Computed values

Q: What does PBEsol give for a (100)-oriented orthorhombic Ga2 In3 P1 Sb4 surface [#44] (8.8 Å film)?
A: The ionization energy is 4.55 eV.

Task: estimate the PBEsol result for a (110)-oriented tetragonal Cd1 K1 O2 Rb1 surface [#107] (11.3 Å film).
Answer: ionization energy 4.01 eV

Q: What does r2SCAN give for a (100) film of Cd1 Ge1 K2 Se4 (about 8 Å thick (on the ordered crystal's own axes))?
A: The ionization energy is 5.67 eV.

Task: estimate the r²SCAN+D3(BJ) result for a (100)-oriented orthorhombic Au1 Cs3 Ge4 surface [#59] (14.2 Å film).
Answer: ionization energy 2.53 eV

Task: estimate the vdW-DF-cx result for the (10-10) surface of Zn3S2Te [P63mc] (10.3 Å film).
Answer: ionization energy 4.27 eV

Q: What does r2SCAN give for the (010) surface of CuPdBiSe3 [P212121] (7.9 Å film)?
A: The ionization energy is 5.30 eV.

Q: What does PBEsol give for a (10-10)-oriented trigonal Br1 Cl2 Cs3 surface [#164] (12.8 Å film)?
A: The ionization energy is 5.11 eV.

Q: What does r2SCAN give for a (001)-oriented beta-KBH4 surface (16.3 Å film)?
A: The ionization energy is 6.96 eV.

Q: What does HSE06@PBE give for the (11-20) surface of HgZn2Te3 [P3m1] (8.8 Å film)?
A: The ionization energy is 5.58 eV.

Task: estimate the PBEsol result for the (100) surface of NaSr3Sb2H [Immm] (9.4 Å film).
Answer: ionization energy 2.55 eV

Q: What does PBEsol give for the (010) surface of HgZn4S2Te3 [Cm] (4.1 Å film)?
A: The ionization energy is 5.56 eV.

Task: estimate the GAM result for a (110)-oriented orthorhombic As2 Ga1 K2 Li1 surface [#64] (14.4 Å film).
Answer: ionization energy 3.28 eV

Task: estimate the HISS+SOC result for the (11-20) surface of Ga3AlPAs3 [P3m1] (9.9 Å film).
Answer: ionization energy 5.87 eV

Task: estimate the r²SCAN+rVV10 result for a sheet of monoclinic In4 S1 Se3 [#6] (2 layers) (remark: doubtful).
Answer: ionization energy 5.96 eV

Task: estimate the HSE06 result for a sheet of orthorhombic Mo2 S1 Te3 [#31] (1 layer) (remark: doubtful).
Answer: ionization energy 5.09 eV

Q: What does HSE06 give for a sheet of MgSnGe2O6 [R3] (3 layers) (remark: doubtful)?
A: The ionization energy is 6.52 eV.

Q: What does HSE06 give for a (110)-oriented orthorhombic Hg1 S1 Se1 Zn1 surface [#17] (8.1 Å film)?
A: The ionization energy is 6.24 eV.

Q: What does LDA give for a (001)-oriented tetragonal Fe1 Ge1 Hf1 surface [#129] (6.2 Å film)?
A: The ionization energy is 3.65 eV.

Task: estimate the r²SCAN+D3(BJ) result for a (11-20)-oriented rhombohedral Lu1 O3 Y1 surface [#161] (5.7 Å film).
Answer: ionization energy 5.73 eV

Task: estimate the TM result for a (100)-oriented tetragonal Cs1 Na2 S4 Ta1 surface [#121] (14.4 Å film).
Answer: ionization energy 5.90 eV

Q: What does TASK give for a (100)-oriented orthorhombic K1 Na2 P1 surface [#59] (4.9 Å film)?
A: The ionization energy is 1.89 eV.

Q: What does r2SCAN give for the (100) surface of AgNi2GaF8 [Cmmm] (10.0 Å film)?
A: The ionization energy is 6.01 eV.

Q: What does HSE03 give for a (010)-oriented monoclinic Br1 Ca1 I2 K1 surface [#11] (4.6 Å film)?
A: The ionization energy is 7.10 eV.

Q: What does MGGAC give for a (010)-oriented monoclinic Ga1 In1 S2 surface [#15] (11.9 Å film)?
A: The ionization energy is 5.74 eV.

Q: What does PBEsol give for a (11-20)-oriented rhombohedral Ca1 Sb2 Ti1 surface [#160] (4.0 Å film)?
A: The ionization energy is 4.36 eV.

Q: What does r2SCAN give for a (010)-oriented monoclinic As1 Ca2 Ga1 Ge1 surface [#11] (8.3 Å film)?
A: The ionization energy is 3.79 eV.

Q: What does rev-vdW-DF2 give for a (11-20)-oriented trigonal Na2 O2 Sr1 surface [#164] (11.2 Å film)?
A: The ionization energy is 3.86 eV.

Q: What does revTPSS give for a (100)-oriented orthorhombic Bi2 S2 Se1 surface [#71] (12.2 Å film)?
A: The ionization energy is 5.27 eV.

Task: estimate the SCAN result for the (100) surface of BeCdSe2 [Pna21] (16.8 Å film).
Answer: ionization energy 6.09 eV

Task: estimate the r2SCAN result for the (010) surface of Pt5NiGe4 [Amm2] (3.5 Å film).
Answer: ionization energy 5.03 eV

Q: What does PBEsol give for a (101) film of Ca3 N6 W2 (about 8 Å thick (on the ordered crystal's own axes), with As for the outermost N)?
A: The ionization energy is 4.95 eV.

Task: estimate the r2SCAN result for a (11-20)-oriented rhombohedral Cl1 F2 K1 surface [#166] (6.5 Å film).
Answer: ionization energy 6.52 eV